compound & symmetry & theory & result \\
\hline
CsRb3Cd2Ge2 & Pm & r2SCAN shifted to the HSE06 gap & calculated absorption edge offset above E$_g$ 0.25 eV; lowest photon energy with direct absorption coefficient α$_{dir}$ ≥ 10 μm⁻¹ 1.66 eV; α$_{dir}$(589 nm) 38 per μm; photovoltaic efficiency limit of a 0.5 μm film from direct optical transitions 14.5 % \\
LiZnVF$_6$ (lithium zinc vanadium fluoride) & P321 & HSE06 hybrid DFT & calculated bandgap 3.69 eV \\
Co-Rh compound CoRh & P$\bar{6}$m2 & r2SCAN meta-GGA & rigidity modulus 113 GPa; elastic modulus 293 GPa; Poisson ratio 0.30; ρ 10.7 g/cc; K 243 GPa; universal anisotropy 0.09 \\
MnCoP (manganese cobalt phosphide) & Pnma & r2SCAN meta-GGA & mean atoms-in-molecules (AIM) charge on Mn 0.86 e; mean atoms-in-molecules (AIM) charge on Co -0.02 e; mean atoms-in-molecules (AIM) charge on P -0.83 e \\
Ca-Ni-Zn compound CaNi$_2$Zn$_2$ & I4/mmm & r2SCAN meta-GGA & electric field gradient V$_{zz}$ at Ca 0.86 ×10²¹ V/m²; electric field gradient asymmetry η at the calcium nucleus 0.00; magnitude of e²qQ/h at the Ca site 0.845 MHz; highest zero-field quadrupole resonance frequency of the Ca nuclei 0.181 MHz \\
Sc-Cu-Ga compound Sc$_3$CuGa$_5$ & P$\bar{6}$2m & r2SCAN meta-GGA & rigidity modulus 54.3 GPa; elastic modulus 137 GPa; Poisson ratio 0.26; ρ 5.94 g/cc; K 95.9 GPa; universal anisotropy 0.88 \\
Ca2HfIr4Ge3 & P-4m2 & r2SCAN meta-GGA & 400–700 nm absorption cross section per volume of a sphere in water in the small-particle limit 15 μm²/μm³; 700–1350 nm absorption cross section per volume of a sphere in water in the small-particle limit 5.7 μm²/μm³ \\
La-Y-Mg-Au compound LaY$_2$MgAu$_4$ & R$\bar{3}$m & r2SCAN meta-GGA & electric field gradient V$_{zz}$ at Mg -0.69 ×10²¹ V/m²; electric field gradient asymmetry η at the magnesium nucleus 0.00; magnitude of e²qQ/h at the Mg site 3.32 MHz; highest zero-field quadrupole resonance frequency of the Mg nuclei 0.996 MHz \\
Pu2C3-type Th$_2$C$_3$ & - & r2SCAN meta-GGA & average Bader volume per Th atom 20.6 Å3; average Bader volume per C atom 12.5 Å3 \\
Ti-Ta-Rh compound TiTa$_2$Rh$_9$ & P4/mmm & r2SCAN meta-GGA & Drude plasma frequency 5.36 eV; rms Fermi velocity ⟨v_F²⟩^(1/2) 5.51 ×10⁵ m/s; ρλ 9.90 ×10⁻¹⁶ Ω m²; ħω_p,min 5.09 eV; largest principal plasma frequency 5.49 eV; figure of merit ρλ along the optimal transport axis 9.24 ×10⁻¹⁶ Ω m² \\
Cs$_3$Cu$_2$NpBr$_9$ (cesium copper neptunium bromide) & P$\bar{3}$m1 & r2SCAN+U+rVV10 & spontaneous magnetization 0.072 T \\
Na$_2$LiPSe$_4$ & I$\bar{4}$ & r2SCAN+rVV10 shifted to the HSE06 gap & static refractive index n(0) 2.23; optical dielectric constant 4.96; n(589 nm) 2.35; long-wavelength refractive-index anisotropy 0.071; birefringence Δn at 589 nm 0.089; lowest photon energy with direct absorption coefficient α$_{dir}$ ≥ 1 μm⁻¹ 2.87 eV \\
TiAs$_2$Te$_6$ & C2/m & r2SCAN+rVV10 & real dielectric function ε$_1$(633 nm) 5.8; absorptive part ε$_2$ of the complex permittivity for 633 nm light 14 \\
Ca2PtO4 & Pbam & r2SCAN meta-GGA & stiffness matrix element C$_{44}$ 57.0 GPa; stiffness matrix element C$_{55}$ 64.3 GPa; stiffness matrix element C$_{66}$ 60.8 GPa \\
KAg$_2$RhF$_6$ (potassium silver rhodium fluoride) & R$\bar{3}$ & r2SCAN meta-GGA & electron effective mass m$_n$* (density of states) 0.60 m_e; effective density of states at the conduction band edge at room temperature 1.2e+19 cm^-3; ΔE to next CB 0.53 eV; effective hole mass 11 m_e; valence band DOS mass 18 m_e; valence band effective density of states N$_v$ at room temperature 1.9e+21 cm^-3 \\
Y-Cu-Al compound Y$_3$Cu$_5$Al$_6$ & Pmmn & r2SCAN meta-GGA & cell volume per atom 17.1 Å³ per atom \\